DFT results

| formula | system | method | remark | result |
|---|---|---|---|---|
| GaEt3 adsorbed on TiN(111), with a full layer of O in the places of the next N, and H on one O in three | coverage 1.08 per nm², intact | rev-vdW-DF2 | an idealized termination | shortest bond from adsorbate Ga to surface O 2.23 Å |
| GaEt3 adsorbed on amorphous Al2O3 with 7.2 OH per nm² | coverage 0.90 per nm², intact | r2SCAN+rVV10 | one small patch, and a learned potential made the glass; the surface is metastable, as it has a lower form | shortest bond from adsorbate Ga to surface O 2.07 Å; largest change in Ga-C bond length on adsorption 0.046 Å |
| Ga(NMe2)3 adsorbed on hydroxylated wurtzite ZnO(10-10), with 3.0 terminal OH, 3.0 bridging OH and 3.0 H2O per nm² | coverage 0.75 per nm², intact | r2SCAN+rVV10 | at best metastable, as a reacted form is lower in r2SCAN+rVV10; a bond of the surface opens | shortest bond from adsorbate Ga to surface O 1.94 Å; shortest hydrogen bond (O-H···N, from the surface's H to the acceptor) 1.74 Å; largest change in Ga-N bond length on adsorption 0.086 Å; largest change in C-H bond length on adsorption 0.017 Å; largest change in C-N bond length on adsorption 0.016 Å |
| GaEt3 adsorbed on α-quartz SiO2(0001) with 9.7 geminal silanols per nm² | coverage 0.70 per nm², intact | r2SCAN+rVV10 | - | shortest bond from adsorbate Ga to surface O 2.37 Å; largest change in Ga-C bond length on adsorption 0.013 Å |
| GaMe3 adsorbed on bare β-Ga2O3(010) | coverage 0.73 per nm², intact | r2SCAN+rVV10 | the surface is metastable, as it has a lower form; at best metastable, as a reacted form is lower in r2SCAN+rVV10 | shortest bond from adsorbate Ga to surface O 2.04 Å; largest change in Ga-C bond length on adsorption 0.042 Å; largest change in C-H bond length on adsorption 0.011 Å |